At the HSE03 level, Sn_Ga (4-fold site) in Ga2 Rh2 Y1 in Cmme, no. 67 (on 1 of 12 sublattice sites) shows a density of states within about 0.4 eV of the Fermi level of 0.415 states/eV per atom.
According to HSE06, Sn_Si (next to 1 Mo, 5 Si, 2 V and 2 W) in ordered VW₀.₅Mo₀.₅Si₄ in P2/m, no. 10 (on 1 of 16 sublattice sites) has a density of states within about 0.4 eV of the Fermi level of 0.274 states/eV per atom.
At the r²SCAN+SOC level, P_Se (site 1 of 4) in Pt3 Se8 Sn1 in P3̄m1, no. 164 (on 1 of 32 sublattice sites) shows a density of states within about 0.4 eV of the Fermi level of 0.142 states/eV per atom.
At the r²SCAN+SOC level, Pt_Rh in Al4 Ni3 Rh1 in P4/mmm, no. 123 (on 1 of 4 sublattice sites) shows a density of states within about 0.4 eV of the Fermi level of 0.411 states/eV per atom.
According to r²SCAN+D3(BJ), Au1 Cu4 Pd5 in Amm2, no. 38 has a density of states within about 0.4 eV of the Fermi level of 0.763 states/eV per atom.
According to r²SCAN, Ti_V (site 1 of 2) in Mo4 Ta1 V3 in Pmmm, no. 47 (on 1 of 12 sublattice sites) has a density of states within about 0.4 eV of the Fermi level of 0.869 states/eV per atom.
According to HSE06, Ge4 Mo2 Si2 Ti1 in C2, no. 5 has a density of states within about 0.4 eV of the Fermi level of 0.246 states/eV per atom and an energy of mixing from TiMo2Ge6 and TiMo2Si6 in the C222 structure of 24.22 meV/atom.
According to r²SCAN+rVV10, Mn_Ni (next to 3 Ni, 6 Ru and 5 Si) in Ni1 Ru1 Si1 in P3m1, no. 156 (on 1 of 12 sublattice sites) has a density of states within about 0.4 eV of the Fermi level of 0.540 states/eV per atom, a spin polarisation near the Fermi level of 0.20 %, a net spin moment of the cell of 3.111 μB and a largest spin moment on one atom of 3.265 μB.
According to r²SCAN+D3(BJ)+SOC, Nbᵢ× in N1 Nb1 Ti3 in Pm3̄m, no. 221 (35 atoms per supercell) has a density of states within about 0.4 eV of the Fermi level of 0.722 states/eV per atom.
At the LDA level, Cᵢ× in Fe1 Rh2 S4 in I4₁/amd, no. 141 (28 atoms per supercell) shows a density of states within about 0.4 eV of the Fermi level of 0.565 states/eV per atom.
According to PBEsol, Pd2 Sn3 Y3 in P31m, no. 157 has a density of states within about 0.4 eV of the Fermi level of 0.484 states/eV per atom.
According to PBEsol, Ru_Co in Ca1 Co2 P1 Si1 in I4mm, no. 107 (on 1 of 10 sublattice sites) has a density of states within about 0.4 eV of the Fermi level of 0.578 states/eV per atom.